a-InGaZnO<sub>4</sub> (cooling rate 3 K/ps), O atom (of a hydroxyl; neighbours Zn at 1.94 Å (which has 5 O), In at 2.41 Å (5 O); H at 0.971 Å; 0.97 Å from the defect) at interstitial H (charge -1; as a hydroxyl; nearest metals Zn at 2.3 Å, Ga at 2.3 Å, In at 2.5 Å, Ga at 2.8 Å and In at 2.8 Å)
functional: LAK ΔSCF on r²SCAN geometries
remark: a learned potential made the glass; it may ionize in a larger cell; metals trap two of the electrons, and in HSE06 such forms are almost never as stable as charge +1; without the cell's charged background, about 0.2 eV higher per unit of positive charge
O 1s core-level binding energy shift relative to the O average in the defect-free film: 0.47 eV

Si<sub>0.5</sub>Ge<sub>0.5</sub>(100) passivated with OH on the Si end and H on the Ge end of every dimer, switching sides from one dimer to the next in the row, O atom (in CO2; bonded to C; accepting an H bond from O) of reacted CO2 (inserted into a surface Ge-Si bond), 0.82 nm⁻² coverage
functional: PBEsol ΔSCF on r²SCAN+rVV10 geometries
remark: not checked against measurements; one random arrangement of the alloy; other products may be lower; less sure, as electrons probably drifted into a level that the hole pulls down
chemical shift ΔE<sub>b</sub> of the oxygen 1s binding energy relative to oxygen bonded to carbon in CO<sub>2</sub> vapour: -5.49 eV

zircon-type HfSiO<sub>4</sub>, N replacing O next to an interstitial H atom, charge 0, atom: O with 1 Si at 1.63 Å and 2 Hf at 2.14 to 2.29 Å, 2.1 Å from the defect
functional: PBEsol ΔSCF on r²SCAN geometries
remark: such values missed their lab check
E<sub>B</sub>(O 1s) − E<sub>B</sub>(O 1s, perfect crystal): 0.10 eV

bare alpha-Al<sub>2</sub>O<sub>3</sub> (0001), O atom (in C2F3O2; bonded to C, and to Al of the surface) of reacted CF3COOH (split into C2F3O2 (on Al) and H (on O)), 0.73 nm⁻² coverage
functional: HSE06 ΔSCF on r²SCAN+rVV10 geometries
remark: not checked against measurements; other products may be lower
chemical shift ΔE<sub>b</sub> of the oxygen 1s binding energy relative to oxygen bonded to carbon in CF<sub>3</sub>COOH vapour: -1.82 eV